First-principles data

* Zr$_{4}$GaGe (#124): r²SCAN elastic constant (C11) 198 GPa, elastic constant (C12) 69.9 GPa, elastic constant (C13) 78.4 GPa, elastic constant (C33) 221 GPa, elastic constant (C44) 98.9 GPa, elastic constant (C66) 71.4 GPa
* molybdenum trifluoride (#221): r²SCAN+U elastic constant (C11) 276 GPa, elastic constant (C12) 15.0 GPa, elastic constant (C44) 10.2 GPa
* Zr$_{4}$Cu$_{3}$As$_{8}$ (#115): r²SCAN elastic constant (C11) 204 GPa, elastic constant (C12) 84.5 GPa, elastic constant (C13) 83.5 GPa, elastic constant (C33) 153 GPa, elastic constant (C44) 58.3 GPa, elastic constant (C66) 70.2 GPa
* Sr$_{3}$Pt$_{4}$In$_{4}$ (#71): r²SCAN elastic constant (C44) 22.1 GPa, elastic constant (C55) 20.8 GPa, elastic constant (C66) 56.6 GPa
* PdP$_{3}$O$_{9}$ (#2): r²SCAN elastic constant (C24) -4.9 GPa, elastic constant (C25) -8.9 GPa, elastic constant (C26) 2.2 GPa, elastic constant (C34) 7.1 GPa, elastic constant (C35) -10.5 GPa, elastic constant (C36) -3.4 GPa
* Zr2CrSi2 (C2/m): r²SCAN elastic constant (C46) -1.0 GPa
* ZrTeSe$_{4}$ (#10): r²SCAN+rVV10 elastic constant (C46) -5.4 GPa
* Y3CoRh (P21/m): r²SCAN elastic constant (C46) -0.8 GPa
* ZrAuGaAl (Pmmm): r²SCAN elastic constant (C44) 68.9 GPa, elastic constant (C55) 62.8 GPa, elastic constant (C66) 76.4 GPa
* rubidium hexafluorobismuthate (#148): r²SCAN elastic constant (C11) 38.5 GPa, elastic constant (C12) 11.4 GPa, elastic constant (C13) 4.9 GPa, elastic constant (C33) 36.1 GPa, elastic constant (C44) 5.6 GPa, elastic constant (C14) -0.8 GPa
* Ba$_{3}$GaS$_{4}$Cl (#62): r²SCAN+rVV10 elastic constant (C11) 68.9 GPa, elastic constant (C12) 30.1 GPa, elastic constant (C13) 29.3 GPa, elastic constant (C22) 91.6 GPa, elastic constant (C23) 35.1 GPa, elastic constant (C33) 66.3 GPa
* FeInF$_{6}$ (#148): r²SCAN+U elastic constant (C15) -5.9 GPa
* Ta$_{6}$NbMo (#65): r²SCAN elastic constant (C44) 64.7 GPa, elastic constant (C55) 63.3 GPa, elastic constant (C66) 56.8 GPa
* Ga$_{8}$As$_{7}$N (#216): r²SCAN elastic constant (C11) 122 GPa, elastic constant (C12) 55.1 GPa, elastic constant (C44) 59.3 GPa
* C$_{6}$H$_{4}$N$_{10}$S$_{2}$Zn (#15): r²SCAN+rVV10 elastic constant (C46) 0.8 GPa
* BaCaGa3 (Cmcm): r²SCAN elastic constant (C11) 67.7 GPa, elastic constant (C12) 25.0 GPa, elastic constant (C13) 18.7 GPa, elastic constant (C22) 77.7 GPa, elastic constant (C23) 26.0 GPa, elastic constant (C33) 83.9 GPa